First-principles data

Formula	Symmetry	Functional	Remark	Result
Na2InGaF6	R3	r2SCAN	-	mn* parallel to the (001) plane 0.92 m_e; electron effective mass along [001] 0.63 m_e
SrCa3Ni	Pm-3m	r2SCAN	-	imaginary dielectric function ε2 (interband only) at 0.5 eV 36; imaginary dielectric function ε2 (interband only) at 0.75 eV 25; imaginary dielectric function ε2 (interband only) at 1 eV 24; imaginary dielectric function ε2 (interband only) at 1.25 eV 23; imaginary dielectric function ε2 (interband only) at 1.5 eV 17; imaginary dielectric function ε2 (interband only) at 2 eV 8.5
InHfS2	R3m	r2SCAN	-	average QTAIM charge of In 0.36 e; average QTAIM charge of Hf 2.12 e; average QTAIM charge of S -1.24 e
ordered Hg0.5Cd0.5Se	Cm	r2SCAN+rVV10	-	C11 80.6 GPa; C12 38.1 GPa; C13 42.8 GPa; C22 77.0 GPa; C23 46.4 GPa; C33 71.1 GPa
TaNbGaC	P-3m1	r2SCAN	metallic, and in good metals electrons carry most of the heat	Pugh ratio (K/G) 1.70; speed of sound (longitudinal) 5.87 km/s; transverse speed of sound 3.37 km/s; Debye velocity 3.75 km/s; Debye temperature (ΘD) 459 K; κ_min 1.2 W/(m K)
HoErCBr2	P3m1	r2SCAN+rVV10 shifted to the HSE06 gap	-	n⊥c (λ = 589 nm) 2.53; nc(589 nm) 2.62
CeIr3Si2	Imma	r2SCAN	-	ρλ along the worst axis 48.2 ×10⁻¹⁶ Ω m²; charge-current spin polarization Pj -53 %
Y2In9Sn	P4/mmm	r2SCAN	-	unscreened plasma frequency 5.27 eV; Fermi-surface rms average of vF 7.30 ×10⁵ m/s; product of resistivity and mean free path 14.1 ×10⁻¹⁶ Ω m²; plasma frequency along the direction where it is lowest 5.20 eV; ωp,max 5.30 eV; resistivity–mean free path product along the best axis 13.9 ×10⁻¹⁶ Ω m²
K4YNp3S8	R-3m	r2SCAN+rVV10	-	m* of holes parallel to the (001) plane 0.98 m_e; hole effective mass along the c axis 18 m_e
BaAgTe2Se4	I-42m	r2SCAN+rVV10	-	density 5.99 g/cm^3
SrNi2Rh	R3m	r2SCAN	-	volume 19.7 Å3/atom
Ra2YbSbO6	Fm-3m	r2SCAN	-	O-site Vzz 8.05 ×10²¹ V/m²; electric field gradient asymmetry η at the oxygen nucleus 0.04; O quadrupolar coupling magnitude 4.99 MHz; position of the highest-frequency peak in the oxygen NQR spectrum 1.50 MHz
Pd8In2Sn	Immm	r2SCAN	-	average QTAIM charge of Pd -0.30 e; average QTAIM charge of In 0.77 e; average QTAIM charge of Sn 0.87 e
NaAgVBr6	C2	r2SCAN+U+rVV10 shifted to the HSE06 gap	-	n(0) 2.38; clamped-ion dielectric permittivity ε(∞) 5.66; real refractive index (589 nm) 2.27; Δn(λ → ∞) 0.533; birefringence at 589 nm 0.930; energy at which direct absorption first reaches 1 per micrometre 1.08 eV
Ba2CrWO6	I4/mmm	r2SCAN+U	-	electron effective mass m* 1.20 m_e
Sc2Rh3In	P4/mmm	r2SCAN	-	small-sphere absorption in water over the 400–700 nm range 18 μm²/μm³; small-sphere absorption in water over the 700–1350 nm range 6.5 μm²/μm³
LaCuO3	Pm-3m	r2SCAN	-	electron effective mass m* 0.68 m_e
BaRhZn3	Imma	r2SCAN	-	small-sphere absorption in water over the 400–700 nm range 20 μm²/μm³; small-sphere absorption in water over the 700–1350 nm range 9.4 μm²/μm³
Ag2TiSnS4	Pmn21	r2SCAN	-	C44 2.6 GPa; C55 8.1 GPa; C66 10.5 GPa
CaMgGa3	Cmcm	r2SCAN	-	width of the hyperbolic frequency range 0.00 eV; interband ε2 averaged over 800–2500 nm 20
KMg4As3	R-3m	r2SCAN+rVV10	-	volume 24.8 Å3/atom
Sc3Ni8Sb	R3m	r2SCAN	-	Sc 3d projected DOS at the Fermi level (states/eV per Sc atom) 0.42; Ni 3d projected DOS at the Fermi level (states/eV per Ni atom) 0.72; Sb 5s projected DOS at the Fermi level (states/eV per Sb atom) 0.025; Sb 5p projected DOS at the Fermi level (states/eV per Sb atom) 0.55
TaPdSi	Pnma	r2SCAN	-	modulus of rigidity 89.4 GPa; elastic modulus (E) 236 GPa; negative ratio of transverse to axial strain 0.32; density 11.7 g/cm^3; bulk modulus 220 GPa; universal anisotropy factor AU 0.53
K2Co(SeO4)2·2H2O	P-1	r2SCAN+U	-	K 3p PDOS per atom integrated over occupied states 6.0; occupied K 3p band center relative to the valence band maximum -11.31 eV; Co 3d PDOS per atom integrated over occupied states 7.2; occupied Co 3d band center relative to the valence band maximum -2.07 eV; H 1s PDOS per atom integrated over occupied states 0.4; occupied H 1s band center relative to the valence band maximum -7.45 eV